Crystal  Space group  System  Functional  Remark  Result
(1 1 0) Sc<sub>2</sub>ZrPd<sub>3</sub> surface  P4/mmm  d<sub>slab</sub> = 9.1 Å  PET-OMAD-S (machine-learned potential)  -  surface energy 1.2 J m⁻²
6R-TaSe<sub>2</sub>  R3m  Bi at the Se position (site 1 of 4), 1 of 16 replaced  rVV10  -  energy of substitution 1.7 eV
Cs3RbCd2Pb2  Pm  -  PET-OMat-S (machine-learned potential)  -  bulk modulus B<sub>0</sub> 9 GPa
CsBr<sub>2</sub>  I4/mmm  -  HISS+SOC  -  computed lowest direct bandgap 3.544 eV
TiSnS2Se2  Imm2  (110) surface, 5.1 Å film  r²SCAN  doubtful  vacuum work function 5.1 eV
Rb5Hg19  I4/m  -  vdW-DF-C09  -  density of states within about 0.4 eV of the Fermi energy 0.334 states/eV per atom
In<sub>4</sub>GaAs<sub>5</sub>  Cm  neutral As vacancy defect (site 5 of 5), 30-atom supercell, referenced to the pure elements  r²SCAN+rVV10  doubtful: it includes the strain energy of another functional's geometry  defect formation enthalpy ΔH<sub>f</sub> 2.7 eV
(1 0 0) Rb<sub>2</sub>VF<sub>2</sub>Br<sub>4</sub> surface  I4/mmm  d<sub>slab</sub> = 11.2 Å  PBEsol  -  IP 5.6 eV
NbCoSi  P4/nmm  (001) surface, 18.5 Å film  PBEsol  -  surface energy 2.6 J m⁻²
V<sub>5</sub>GaAl<sub>2</sub>  -  (100) surface slab, approximately 9 Å in thickness, {110}-oriented in the parent tetragonal frame, zinc in place of the outermost aluminum  HSE06  -  vacuum work function 4.3 eV
TiSi<sub>2</sub>NbC<sub>4</sub>  P3m1  neutral Nb vacancy defect, 32-atom supercell, referenced to the pure elements  r²SCAN  -  defect formation enthalpy ΔH<sub>f</sub> 3.9 eV
LaSbO<sub>4</sub>  C2/c  -  r²SCAN  doubtful  hole conductivity effective mass (directional harmonic mean) 2.000 m_e